| crystal | symmetry | system | experimental value | method | theoretical VBM–CBM gap [eV] |
|---|---|---|---|---|---|
| La2Ru4ZnSi3 | P-4m2 | - | - | HSE12s+SOC | 0.00 |
| rhombohedral Ga3B2P3Sb2 | R3m, No. 160 | - | - | optB86b-vdW | 0.00 |
| cubic ZnCd3S4 | Pm-3m, No. 221 | - | - | r2SCAN meta-GGA | 0.00 |
| orthorhombic GaAlAsSb | Pmc2_1, No. 26 | - | - | TASK | 1.02 |
| tetragonal ZrHfNi2Ge4 | P4mm, No. 99 | - | - | PBEsol+DMFT | 0.00 |
| rhombohedral Mg3N2 | R-3c, No. 167 | - | Mg3N2 (anti-bixbyite, Ia-3): band gap = 2.8 eV | r2SCAN meta-GGA | 1.85 |
| hexagonal La2Pd2SnAs | P-6m2, No. 187 | in the La2Pd2GeAs lattice | - | LAK | 0.00 |
| Mg4PtAu3Ga2 | C2 | - | - | rev-vdW-DF2 | 0.00 |